Relaxed structures from a DFT study of the ligand transfer F* + Zn(CH3)2 → CH3* + ZnF(CH3), which hands CH3 to a top Hf atom (originally bonded to 6 F) on HfF4(100)

They can include metastable forms and reference structures, such as a clean host or a free molecule. Learned potentials proposed many of the starting structures, and made any amorphous part.

A slab (C2F128H6Hf32Zn), relaxed in r2SCAN+rVV10 with the first 54 atoms held:
169
Lattice="12.5099 0 0 -3.1301 12.1119 0 0 0 30" pbc="T T F"
F 6.862 3.337 6
F -0.847 4.198 6.009
F -0.958 9.393 6
F 3.844 10.254 6.009
F 12.185 1.041 6.611
F 3.534 3.062 6.595
F 4.365 7.097 6.611
F 8.224 9.118 6.595
F 9.27 5.714 6.898
F 1.45 11.769 6.898
F 7.005 0.626 7.086
F -0.815 6.682 7.086
F 9.272 3.13 7.294
F 1.452 9.186 7.294
Hf 7.364 2.529 7.61
Hf 10.753 4.718 7.566
Hf -0.456 8.585 7.61
Hf 2.933 10.774 7.566
F 1.586 2.205 8.095
F 6.276 8.261 8.095
F 4.196 5.037 8.199
F 8.885 11.093 8.199
F 5.468 2.561 8.308
F 10.158 8.617 8.308
F 11.482 2.902 8.389
F 3.661 8.958 8.389
Hf -0.117 1.059 8.47
Hf 3.429 3.119 8.461
Hf 4.573 7.115 8.47
Hf 8.118 9.175 8.461
F 7.421 4.031 8.985
F -0.319 5.206 9.028
F -0.399 10.087 8.985
F 4.371 11.262 9.028
F 1.973 4.347 9.243
F 6.662 10.404 9.243
F 10.512 0.708 9.254
F 3.602 1.217 9.28
F 8.157 1.512 9.276
F 6.129 6.044 9.302
F 2.691 6.764 9.254
F 8.292 7.274 9.28
F 0.337 7.568 9.277
F -1.691 12.1 9.302
F 9.638 5.04 9.384
F 1.818 11.096 9.384
F 0.243 1.979 10.409
F 4.248 3.604 10.396
Hf 7.881 5.522 10.368
Hf 1.084 5.927 10.354
F 4.932 8.034 10.409
F 8.938 9.661 10.396
Hf 0.06 11.578 10.368
Hf 5.774 11.983 10.354
F 7.152 0.308 11.407
F 6.284 4.601 11.412
F 2.78 5.401 11.414
F -0.666 6.366 11.408
F -1.533 10.657 11.412
F 7.47 11.456 11.411
F 4.663 0.391 11.504
F 2.289 0.925 11.519
F 9.437 1.508 11.524
F 8.659 3.916 11.467
F 0.61 4.205 11.455
F 9.353 6.451 11.5
F 6.978 6.98 11.52
F 1.616 7.566 11.522
F 0.843 9.971 11.467
F 5.301 10.259 11.453
F 0.003 0.392 12.342
Hf 0.915 2.272 12.333
Hf 4.385 4.428 12.311
F 4.691 6.447 12.347
Hf 5.605 8.328 12.334
Hf 9.075 10.485 12.31
F 2.782 3.086 12.368
F 7.474 9.14 12.37
F 5.166 2.572 12.735
F 11.424 2.574 12.709
F 3.603 8.631 12.71
F 9.858 8.629 12.734
Hf 5.963 0.712 13.109
F 7.552 2.07 13.092
Hf 9.432 2.869 13.132
F 10.332 4.756 13.07
Hf 10.651 6.768 13.107
F -0.266 8.123 13.1
Hf 1.611 8.925 13.131
F 2.514 10.811 13.081
F 0.898 3.609 13.941
F 5.703 4.763 13.921
F -0.211 5.774 13.924
F 5.584 9.666 13.935
F -2.122 10.821 13.922
F 4.484 11.835 13.92
F 4.018 0.526 13.992
F 9.735 0.994 14.04
F 1.604 1.219 14.034
F 8.09 4.178 14.031
F 3.178 4.914 13.974
F 8.703 6.577 13.986
F 1.92 7.041 14.029
F 6.292 7.275 14.037
F 0.267 10.242 14.02
F 7.864 10.982 13.963
F 6.083 1.434 15.035
F 10.202 3.215 15.044
F -1.744 7.487 15.033
Hf 1.427 5.267 15.074
Hf 7.156 5.689 15.089
F 2.363 9.261 15.053
Hf 6.118 11.319 15.074
Hf -0.665 11.747 15.087
F 7.041 9.73 16.024
F 2.337 3.684 16.056
F 0.487 6.838 16.14
F 8.304 0.764 16.152
F 6.745 3.924 16.192
F -0.161 4.432 16.167
F 8.907 5.225 16.201
F 5.375 6.001 16.165
F -1.071 9.976 16.181
F 4.517 10.478 16.152
F 1.086 11.278 16.202
F -2.437 12.058 16.169
F 2.813 1.172 16.417
F 7.496 7.222 16.422
F 10.581 0.021 16.455
F 2.759 6.083 16.454
Hf 6.88 2.012 16.974
Hf 10.461 4.122 16.981
Hf -0.947 8.071 16.971
F 9.548 8.49 17.04
Hf 2.638 10.175 16.984
F 11.508 2.285 17.13
F 4.867 2.433 17.056
F 3.682 8.339 17.131
F 8.796 2.898 17.237
F 10.886 6.134 17.348
F 0.972 8.96 17.264
F 6.191 0.073 17.354
Hf 12.015 0.459 17.834
Hf 4.197 6.514 17.827
Hf 2.925 2.69 17.875
Hf 7.611 8.754 17.866
F 4.103 4.52 18.15
F 8.794 10.573 18.146
F 1.254 1.294 18.356
F 5.934 7.364 18.351
F 1.599 3.888 18.542
F 6.275 9.981 18.461
F 6.846 2.215 18.833
F 10.54 4.03 18.846
F -1.005 8.286 18.827
F 2.746 10.078 18.856
F 11.098 0.738 19.438
F 3.654 1.943 19.436
F 3.248 6.788 19.425
F 8.326 8.014 19.433
H 0.764 8.38 20.677
H 5.318 9.681 20.704
H 5.534 7.969 21.086
C 5.039 8.892 21.405
Zn 3.132 8.681 21.49
C 1.238 8.451 21.658
H 1.005 7.532 22.202
H 0.769 9.278 22.195
H 5.456 9.155 22.38

A slab (C2F128H6Hf32Zn), relaxed in r2SCAN+rVV10 with the first 54 atoms held:
169
Lattice="12.5099 0 0 -3.1301 12.1119 0 0 0 30" pbc="T T F"
F 6.862 3.337 6
F -0.847 4.198 6.009
F -0.958 9.393 6
F 3.844 10.254 6.009
F 12.185 1.041 6.611
F 3.534 3.062 6.595
F 4.365 7.097 6.611
F 8.224 9.118 6.595
F 9.27 5.714 6.898
F 1.45 11.769 6.898
F 7.005 0.626 7.086
F -0.815 6.682 7.086
F 9.272 3.13 7.294
F 1.452 9.186 7.294
Hf 7.364 2.529 7.61
Hf 10.753 4.718 7.566
Hf -0.456 8.585 7.61
Hf 2.933 10.774 7.566
F 1.586 2.205 8.095
F 6.276 8.261 8.095
F 4.196 5.037 8.199
F 8.885 11.093 8.199
F 5.468 2.561 8.308
F 10.158 8.617 8.308
F 11.482 2.902 8.389
F 3.661 8.958 8.389
Hf -0.117 1.059 8.47
Hf 3.429 3.119 8.461
Hf 4.573 7.115 8.47
Hf 8.118 9.175 8.461
F 7.421 4.031 8.985
F -0.319 5.206 9.028
F -0.399 10.087 8.985
F 4.371 11.262 9.028
F 1.973 4.347 9.243
F 6.662 10.404 9.243
F 10.512 0.708 9.254
F 3.602 1.217 9.28
F 8.157 1.512 9.276
F 6.129 6.044 9.302
F 2.691 6.764 9.254
F 8.292 7.274 9.28
F 0.337 7.568 9.277
F -1.691 12.1 9.302
F 9.638 5.04 9.384
F 1.818 11.096 9.384
F 0.243 1.979 10.409
F 4.248 3.604 10.396
Hf 7.881 5.522 10.368
Hf 1.084 5.927 10.354
F 4.932 8.034 10.409
F 8.938 9.661 10.396
Hf 0.06 11.578 10.368
Hf 5.774 11.983 10.354
F 7.153 0.31 11.406
F 6.284 4.601 11.411
F 2.78 5.401 11.415
F -0.666 6.365 11.409
F -1.534 10.656 11.412
F 7.47 11.456 11.413
F 4.663 0.391 11.504
F 2.289 0.923 11.521
F 9.436 1.508 11.525
F 8.66 3.915 11.467
F 0.611 4.204 11.456
F 9.352 6.45 11.503
F 6.978 6.98 11.52
F 1.617 7.567 11.52
F 0.843 9.971 11.466
F 5.3 10.259 11.454
F 0.003 0.392 12.344
Hf 0.915 2.272 12.334
Hf 4.385 4.428 12.311
F 4.691 6.447 12.348
Hf 5.605 8.328 12.334
Hf 9.076 10.485 12.31
F 2.783 3.084 12.366
F 7.474 9.141 12.368
F 5.167 2.572 12.735
F 11.424 2.576 12.709
F 3.604 8.631 12.711
F 9.857 8.629 12.736
Hf 5.963 0.712 13.108
F 7.553 2.07 13.098
Hf 9.432 2.87 13.131
F 10.332 4.756 13.072
Hf 10.651 6.769 13.109
F -0.267 8.123 13.097
Hf 1.611 8.924 13.129
F 2.514 10.811 13.081
F 0.898 3.608 13.941
F 5.702 4.764 13.921
F -0.212 5.775 13.926
F 5.587 9.666 13.936
F -2.119 10.822 13.921
F 4.488 11.835 13.915
F 4.017 0.526 13.989
F 9.741 0.992 14.037
F 1.604 1.22 14.037
F 8.09 4.183 14.027
F 3.177 4.909 13.974
F 8.705 6.58 13.991
F 1.918 7.04 14.026
F 6.294 7.275 14.037
F 0.268 10.242 14.02
F 7.868 10.977 13.967
F 6.08 1.429 15.036
F 10.196 3.214 15.045
F -1.739 7.489 15.035
Hf 1.426 5.266 15.073
Hf 7.154 5.69 15.09
F 2.362 9.259 15.051
Hf 6.12 11.322 15.071
Hf -0.662 11.747 15.088
F 7.034 9.734 16.034
F 8.306 0.77 16.146
F 2.328 3.684 16.066
F 0.493 6.838 16.146
F 4.519 10.487 16.146
F 6.748 3.92 16.186
F -0.164 4.433 16.166
F 8.905 5.225 16.203
F 5.375 5.998 16.165
F -1.066 9.974 16.182
F 1.09 11.276 16.2
F -2.435 12.055 16.171
F 2.816 1.171 16.42
F 2.77 6.08 16.437
F 7.494 7.224 16.424
F 10.58 0.023 16.456
Hf 6.879 2.011 16.973
Hf 10.459 4.122 16.982
Hf -0.943 8.071 16.975
F 9.551 8.491 17.045
Hf 2.646 10.172 16.978
F 11.508 2.285 17.13
F 4.867 2.438 17.057
F 3.699 8.338 17.1
F 8.795 2.898 17.243
F 10.885 6.135 17.347
F 0.979 8.964 17.275
F 6.191 0.073 17.353
Hf 12.015 0.459 17.832
Hf 4.19 6.516 17.825
Hf 2.928 2.687 17.882
Hf 7.611 8.752 17.869
F 8.791 10.573 18.148
F 4.107 4.522 18.157
F 1.253 1.298 18.356
F 5.925 7.36 18.357
F 6.277 9.972 18.483
F 1.612 3.887 18.564
F 6.849 2.208 18.834
F 10.544 4.03 18.847
F -1.001 8.279 18.831
F 2.803 10.067 18.847
F 11.1 0.737 19.438
F 3.66 1.918 19.43
F 3.15 6.803 19.363
F 8.323 8.003 19.432
H 0.763 9.14 20.581
H 5.446 9.262 20.677
H 5.35 7.566 21.177
C 5.013 8.58 21.411
Zn 3.094 8.716 21.431
C 1.187 8.857 21.547
H 0.735 7.907 21.839
H 0.883 9.611 22.277
H 5.437 8.837 22.386

A slab (C2F128H6Hf32Zn), relaxed in r2SCAN+rVV10 with the first 54 atoms held:
169
Lattice="12.5099 0 0 -3.1301 12.1119 0 0 0 30" pbc="T T F"
F 6.862 3.337 6
F -0.847 4.198 6.009
F -0.958 9.393 6
F 3.844 10.254 6.009
F 12.185 1.041 6.611
F 3.534 3.062 6.595
F 4.365 7.097 6.611
F 8.224 9.118 6.595
F 9.27 5.714 6.898
F 1.45 11.769 6.898
F 7.005 0.626 7.086
F -0.815 6.682 7.086
F 9.272 3.13 7.294
F 1.452 9.186 7.294
Hf 7.364 2.529 7.61
Hf 10.753 4.718 7.566
Hf -0.456 8.585 7.61
Hf 2.933 10.774 7.566
F 1.586 2.205 8.095
F 6.276 8.261 8.095
F 4.196 5.037 8.199
F 8.885 11.093 8.199
F 5.468 2.561 8.308
F 10.158 8.617 8.308
F 11.482 2.902 8.389
F 3.661 8.958 8.389
Hf -0.117 1.059 8.47
Hf 3.429 3.119 8.461
Hf 4.573 7.115 8.47
Hf 8.118 9.175 8.461
F 7.421 4.031 8.985
F -0.319 5.206 9.028
F -0.399 10.087 8.985
F 4.371 11.262 9.028
F 1.973 4.347 9.243
F 6.662 10.404 9.243
F 10.512 0.708 9.254
F 3.602 1.217 9.28
F 8.157 1.512 9.276
F 6.129 6.044 9.302
F 2.691 6.764 9.254
F 8.292 7.274 9.28
F 0.337 7.568 9.277
F -1.691 12.1 9.302
F 9.638 5.04 9.384
F 1.818 11.096 9.384
F 0.243 1.979 10.409
F 4.248 3.604 10.396
Hf 7.881 5.522 10.368
Hf 1.084 5.927 10.354
F 4.932 8.034 10.409
F 8.938 9.661 10.396
Hf 0.06 11.578 10.368
Hf 5.774 11.983 10.354
F 7.159 0.306 11.418
F 0.61 4.204 11.449
F 6.287 4.602 11.41
F 2.782 5.403 11.414
F -0.667 6.361 11.409
F -1.537 10.658 11.413
F 7.468 11.457 11.415
F 4.664 0.4 11.498
F 2.289 0.924 11.517
F 9.437 1.511 11.521
F 8.662 3.915 11.47
F 9.353 6.441 11.508
F 6.979 6.981 11.52
F 1.618 7.565 11.519
F 0.836 9.969 11.46
F 5.302 10.258 11.453
F 0.002 0.391 12.348
Hf 0.917 2.274 12.334
Hf 4.387 4.43 12.311
Hf 5.604 8.327 12.334
Hf 9.073 10.484 12.312
F 2.786 3.086 12.361
F 4.694 6.45 12.35
F 7.471 9.142 12.373
F 5.168 2.576 12.734
F 11.423 2.569 12.712
F 3.604 8.632 12.705
F 9.855 8.625 12.735
Hf 5.953 0.715 13.111
F 7.554 2.061 13.103
Hf 9.432 2.867 13.13
F 10.34 4.752 13.085
Hf 10.659 6.766 13.112
F -0.267 8.124 13.086
Hf 1.611 8.926 13.125
F 2.506 10.812 13.053
F 0.901 3.621 13.925
F 5.71 4.77 13.918
F -0.203 5.788 13.937
F 5.573 9.674 13.936
F -2.129 10.814 13.922
F 4.02 0.516 13.99
F 9.721 0.974 14.03
F 1.619 1.22 14.024
F 8.096 4.179 14.029
F 3.186 4.912 13.971
F 8.717 6.583 13.998
F 1.924 7.048 14.032
F 6.302 7.283 14.042
F 0.256 10.235 14.017
F 7.857 10.973 13.977
F 4.445 11.825 13.959
F 6.064 1.461 15.038
F 10.203 3.183 15.047
F -1.724 7.5 15.038
F 2.359 9.283 15.034
Hf 1.449 5.27 15.086
Hf 7.163 5.693 15.092
Hf 6.101 11.323 15.074
Hf -0.67 11.739 15.087
F 2.311 3.648 16.032
F 7.026 9.702 16.015
F 8.296 0.763 16.149
F -0.167 4.421 16.145
F -2.456 12.104 16.124
F 6.749 3.924 16.193
F 8.928 5.206 16.19
F 5.391 5.993 16.175
F 0.512 6.832 16.168
F -1.107 9.978 16.193
F 4.546 10.451 16.205
F 1.078 11.263 16.197
F 2.826 1.159 16.413
F 2.8 6.047 16.446
F 7.519 7.185 16.455
F 7.443 12.092 16.478
Hf 6.861 2.01 16.976
Hf 10.469 4.104 16.97
Hf -0.935 8.061 16.973
Hf 2.634 10.153 16.986
F 4.86 2.448 17.113
F 3.534 8.285 17.109
F 9.548 8.434 17.054
F 11.509 2.272 17.179
F 8.79 2.885 17.223
F 6.187 0.075 17.338
F 10.904 6.115 17.347
F 0.933 8.98 17.276
Hf 12.029 0.426 17.842
Hf 7.64 8.84 17.823
Hf 2.85 2.669 17.869
Hf 4.254 6.503 17.869
F 3.829 4.507 18.115
F 5.772 7.891 18.069
F 9.004 10.543 18.108
F 1.298 1.147 18.381
H 6.522 5.602 18.368
F 1.363 3.71 18.471
F 6.59 10.25 18.583
F 6.871 2.235 18.844
F 10.44 4.053 18.847
F -1.023 8.244 18.839
F 2.736 10.104 18.856
C 6.172 5.478 19.397
F 3.26 6.874 19.417
F 8.165 7.828 19.364
F 11.172 0.677 19.486
F 3.601 2.043 19.48
H 5.668 4.536 19.579
H 5.684 6.345 19.854
Zn 7.873 5.542 20.4
H 10.237 6.049 20.957
C 9.443 5.509 21.476
H 9.775 4.486 21.651
H 9.262 5.994 22.437

A slab (C2F128H6Hf32Zn), relaxed in r2SCAN+rVV10 with the first 54 atoms held:
169
Lattice="12.5099 0 0 -3.1301 12.1119 0 0 0 30" pbc="T T F"
F 6.862 3.337 6
F -0.847 4.198 6.009
F -0.958 9.393 6
F 3.844 10.254 6.009
F 12.185 1.041 6.611
F 3.534 3.062 6.595
F 4.365 7.097 6.611
F 8.224 9.118 6.595
F 9.27 5.714 6.898
F 1.45 11.769 6.898
F 7.005 0.626 7.086
F -0.815 6.682 7.086
F 9.272 3.13 7.294
F 1.452 9.186 7.294
Hf 7.364 2.529 7.61
Hf 10.753 4.718 7.566
Hf -0.456 8.585 7.61
Hf 2.933 10.774 7.566
F 1.586 2.205 8.095
F 6.276 8.261 8.095
F 4.196 5.037 8.199
F 8.885 11.093 8.199
F 5.468 2.561 8.308
F 10.158 8.617 8.308
F 11.482 2.902 8.389
F 3.661 8.958 8.389
Hf -0.117 1.059 8.47
Hf 3.429 3.119 8.461
Hf 4.573 7.115 8.47
Hf 8.118 9.175 8.461
F 7.421 4.031 8.985
F -0.319 5.206 9.028
F -0.399 10.087 8.985
F 4.371 11.262 9.028
F 1.973 4.347 9.243
F 6.662 10.404 9.243
F 10.512 0.708 9.254
F 3.602 1.217 9.28
F 8.157 1.512 9.276
F 6.129 6.044 9.302
F 2.691 6.764 9.254
F 8.292 7.274 9.28
F 0.337 7.568 9.277
F -1.691 12.1 9.302
F 9.638 5.04 9.384
F 1.818 11.096 9.384
F 0.243 1.979 10.409
F 4.248 3.604 10.396
Hf 7.881 5.522 10.368
Hf 1.084 5.927 10.354
F 4.932 8.034 10.409
F 8.938 9.661 10.396
Hf 0.06 11.578 10.368
Hf 5.774 11.983 10.354
F 7.152 0.306 11.404
F 6.284 4.602 11.412
F 2.776 5.399 11.417
F -0.666 6.377 11.404
F -1.531 10.655 11.411
F 7.467 11.453 11.414
F 4.661 0.386 11.508
F 2.289 0.926 11.519
F 9.441 1.507 11.527
F 8.66 3.918 11.472
F 0.606 4.207 11.456
F 9.356 6.451 11.495
F 6.979 6.98 11.52
F 1.615 7.565 11.523
F 0.852 9.964 11.453
F 5.301 10.258 11.454
F -0.001 0.393 12.336
Hf 0.914 2.276 12.333
Hf 4.384 4.428 12.312
F 4.69 6.446 12.343
Hf 5.604 8.326 12.335
Hf 9.073 10.484 12.309
F 2.782 3.087 12.37
F 7.474 9.138 12.372
F 5.169 2.573 12.727
F 11.427 2.574 12.713
F 3.604 8.631 12.715
F 9.861 8.628 12.735
Hf 5.966 0.715 13.108
F 7.555 2.07 13.082
Hf 9.436 2.867 13.136
F 10.334 4.754 13.069
Hf 10.653 6.764 13.104
F -0.264 8.126 13.122
Hf 1.611 8.927 13.126
F 2.525 10.811 13.084
F 0.902 3.61 13.949
F 5.707 4.758 13.921
F -0.198 5.771 13.902
F 5.583 9.664 13.939
F -2.132 10.828 13.91
F 4.488 11.839 13.921
F 4.031 0.548 13.999
F 1.6 1.22 14.027
F 8.096 4.164 14.043
F 3.185 4.912 13.984
F 8.694 6.566 13.967
F 1.939 7.039 14.02
F 6.281 7.268 14.036
F 0.27 10.284 13.959
F 7.855 10.974 13.971
F 9.732 0.998 14.051
F 6.102 1.445 15.033
F 10.218 3.219 15.049
F -1.754 7.453 15.034
Hf 1.429 5.281 15.077
Hf 7.159 5.684 15.085
F 2.321 9.255 15.064
Hf 6.11 11.319 15.078
Hf -0.663 11.748 15.067
F 2.326 3.698 16.069
F 0.473 6.874 16.098
F 6.995 9.737 16.06
F -1.055 9.935 16.084
F 4.491 10.468 16.15
F 8.305 0.745 16.175
F 6.763 3.927 16.202
F -0.169 4.47 16.179
F 8.926 5.231 16.198
F 5.374 5.983 16.179
F 1.062 11.27 16.203
F -2.42 12.033 16.168
F 10.596 0.025 16.441
F 2.817 1.184 16.387
F 7.501 7.223 16.382
F 2.727 6.093 16.497
F 9.516 8.514 16.926
Hf 6.884 2.011 16.978
Hf 10.467 4.129 16.991
Hf -0.976 8.083 16.965
Hf 2.616 10.176 16.99
F 4.878 2.452 17.05
F 11.528 2.294 17.151
F 8.808 2.892 17.232
F 3.648 8.332 17.17
F 6.17 0.076 17.343
F 0.944 8.962 17.301
F 10.87 6.172 17.396
Hf 12.027 0.447 17.83
Hf 4.214 6.513 17.839
Hf 2.924 2.664 17.869
Hf 7.632 8.738 17.856
F 8.806 10.563 18.139
F 4.042 4.519 18.162
F 5.979 7.363 18.295
F 1.285 1.222 18.354
F 1.549 3.783 18.557
F 6.329 9.936 18.571
H 0.918 6.563 18.674
F 6.855 2.197 18.838
F -1.206 8.642 18.756
F 10.516 4.046 18.859
F 2.725 10.09 18.859
F 11.114 0.728 19.438
F 3.678 1.902 19.411
F 8.405 7.92 19.362
F 3.621 6.827 19.585
C 0.629 6.542 19.737
H -0.383 6.131 19.789
H 1.298 5.821 20.207
Zn 0.697 8.292 20.543
H 0.387 10.783 20.658
C 0.719 10.019 21.366
H 1.724 10.296 21.691
H 0.058 10.062 22.235
